* trigonal CsSrScBr6 (P-31c): r2SCAN+rVV10 volume 40 Å³ per atom
* cubic HfIrCuIn (F-43m): r²SCAN permittivity at 633 nm (ε1) 2.2, permittivity at 633 nm (ε2) 14
* tetragonal VCu2 (I4/mmm): r²SCAN mean Bader charge (V) 0.73 e, mean Bader charge (Cu) -0.36 e
* tetragonal LiScTl2 (P4/mmm): r²SCAN plasma frequency 5.37 eV, rms Fermi velocity 7.40 ×10⁵ m/s, resistivity times mean free path 13.6 ×10⁻¹⁶ Ω m², lowest plasma frequency 4.86 eV, highest plasma frequency 6.26 eV, resistivity times mean free path along best axis 9.11 ×10⁻¹⁶ Ω m²
* tetragonal Au6AlGe (I4/mmm): r²SCAN unscreened plasma energy of free electrons 6.45 eV, least unscreened plasma energy over polarisations 5.89 eV, plasmonic quality −ε1/ε2 at 633 nm 0.59, sunlight absorbed by an opaque piece 30 %, daylight through a 10 nm film 22 %, width of hyperbolic range 0.00 eV
* Cs5Au2HCl (Cmcm): r2SCAN+rVV10 volume 39 Å³ per atom
* Pd8Au2Sn (C2/m): r²SCAN computed band gap with spin-orbit coupling 0.00 eV
* cubic Pt2HfGa (Fm-3m): r²SCAN electrons per atom (filled shells, Pt 5d) 8.9, band centre from the Fermi level (filled shells, Pt 5d) -3.98 eV, electrons per atom (filled shells, Hf 5d) 2.9, band centre from the Fermi level (filled shells, Hf 5d) -3.86 eV, electrons per atom (filled shells, Ga 4s) 1.2, band centre from the Fermi level (filled shells, Ga 4s) -7.53 eV
* orthorhombic PdCuZn2 (Pmmn): r²SCAN width of hyperbolic range 0.00 eV, mean interband ε2 from 800 to 2500 nm 17
* C6H17BClN (P21): r2SCAN+rVV10 shifted to the HSE06 gap onset of direct absorption at 1 per μm 7.62 eV, computed onset above band gap 0.40 eV, onset of direct absorption at 10 per μm 8.37 eV, direct absorption at 589 nm 0.00 per μm, efficiency of an ideal solar cell 0.5 μm thick by direct absorption 0.0 %
* orthorhombic LuSeI (Pmmn): r2SCAN+rVV10 mean Bader charge (Lu) 1.92 e, mean Bader charge (Se) -1.28 e, mean Bader charge (I) -0.64 e
* monoclinic Cs2RbCo(CN)6 (P21/c): HSE computed least direct gap 6.93 eV, computed band gap with spin-orbit coupling 6.90 eV